{"formula": "CaCo2Ga4Mg2Sr", "sg": "P4/mmm", "xc": "r2SCAN", "volume [Å³/atom]": 20.2}
{"formula": "Co2Ir3W", "sg": "C2/m", "case": "(110) slab, 5.1 Å thick", "xc": "HSE06", "net moment [μB/atom]": 0.82}
{"formula": "Ge2S3Se5Sn2", "case": "substitutional aluminum impurity at the germanium site (next to 2 S and 4 Se) in a sheet, 1 in every 4 substituted", "xc": "PBEsol", "theoretical widest gap near the Fermi level [eV]": 0.440, "theoretical gap between filled and empty levels [eV]": 0.000}
{"formula": "Co2Fe8Ni5Pt", "sg": "C2/m", "case": "far configuration", "xc": "PBEsol", "remark": "doubtful: the cell, or its vacuum, may be too small for this result", "interaction energy of the pair (negative for attraction) [eV]": -0.010}